Calculated properties

According to DFT-r2SCAN, CaHf2N3 in Immm has a C44 of 122 GPa, a C55 of 17.2 GPa and a C66 of 112 GPa.
According to DFT-r2SCAN, GdSnGe in Cmcm has a 5d orbital population per Gd atom (occupied states) of 2.2, an E_F-referenced center of mass of the occupied Gd 5d partial DOS of -2.19 eV, a 4f orbital population per Gd atom (occupied states) of 7.0, an E_F-referenced center of mass of the occupied Gd 4f partial DOS of -5.28 eV, a 5s orbital population per Sn atom (occupied states) of 1.4 and an E_F-referenced center of mass of the occupied Sn 5s partial DOS of -7.11 eV.
At the DFT-r2SCAN level, tetragonal Y5Zn2Sb in I4/mcm shows a cell volume per atom of 26.2 Å3/atom.
According to DFT-r2SCAN, orthorhombic CaMg14Sn in Amm2 has a V_zz(Ca) of 1.14 ×10²¹ V/m², an asymmetry parameter η of the Ca EFG tensor of 0.76, a magnitude of C_Q(Ca) of 1.13 MHz, a frequency of the uppermost Ca NQR line of 0.227 MHz, a V_zz(Sn) of -16.3 ×10²¹ V/m² and an asymmetry parameter η of the Sn EFG tensor of 0.38.
At the DFT-HSE06 level, Sc2(SO3)3 in P63/m shows a theoretical E_g^dir of 5.23 eV and a theoretical band-gap energy (incl. SOC) of 5.11 eV.
According to r2SCAN shifted to the HSE06 gap, monoclinic Zn(N3)2 (zinc azide) in C2 has a refractive index n_a at 589 nm of 1.57, an index of refraction along b at a wavelength of 589 nm of 1.82 and a RI (λ = 589 nm, ⊥ ab plane) of 2.26.
At the DFT-r2SCAN level, trigonal BaMg2Cl6 in P-31m shows a band gap E_g neglecting spin-orbit coupling (r2SCAN) of 6.34 eV.
According to r2SCAN+rVV10, monoclinic Ba3Pd2Sb4 in C2/m has an average interband ε₂ between 800 and 2500 nm of 11.
According to DFT-r2SCAN, cubic TiCo4Rh in F-43m has a wavelength of the dip in R(λ) of 520 nm and a reflectance R(λ_dip) of 53 %.
At the DFT-r2SCAN level, Ba5Ga5Bi in P-6m2 shows a resistivity–mean free path product along the worst axis of 108 ×10⁻¹⁶ Ω m².
At the r2SCAN+rVV10 level, monoclinic La4GeP2S in P2/m shows a La 5d projected DOS at the Fermi level (states/eV per La atom) of 0.14, a La 4f projected DOS at the Fermi level (states/eV per La atom) of 0.025, a Ge 4s projected DOS at the Fermi level (states/eV per Ge atom) of 0.001, a Ge 4p projected DOS at the Fermi level (states/eV per Ge atom) of 0.33, a P 3p projected DOS at the Fermi level (states/eV per P atom) of 0.065 and a S 3p projected DOS at the Fermi level (states/eV per S atom) of 0.010.
According to r2SCAN+U, orthorhombic NiSO4 (nickel sulfate) in Pmn2_1 has a C11 of 164 GPa, a C12 of 60.0 GPa, a C13 of 64.4 GPa, a C22 of 157 GPa, a C23 of 57.7 GPa and a C33 of 169 GPa.
At the r2SCAN+U level, rhombohedral Ca3NiTiO6 in R-3c shows an effective density of states at the valence band edge at 300 K of 1e+21 cm^-3, an energy separation to the next valence band of the same spin of 0.00 eV and a magnitude of the VBM offset between spin channels of 0.05 eV.
According to DFT-r2SCAN, RbTl2Ga3F12 in R-3m has an incompressibility K of 32.0 GPa.
At the r2SCAN+rVV10 level, monoclinic La6IrS5 in C2/m shows a bandwidth of hyperbolic dispersion of 0.00 eV and an average interband ε₂ between 800 and 2500 nm of 26.
At the DFT-r2SCAN level, LiNpTi2O8 in C2/m shows a theoretical band gap of 0.91 eV.